Computed values

When trigonal Zr3WMo2N6 (P3m1) is calculated with PET-MAD-S 1.6 (machine-learned potential) (remark: without LO-TO splitting), the highest phonon wavenumber at q = 0 (without LO–TO splitting) is 535 cm^-1.

We ran LAK on tetragonal beryllium selenate (BeSeO4) (I-4) (remark: without LO-TO splitting) and found that its highest phonon wavenumber at q = 0 (without LO–TO splitting) is 893 cm^-1.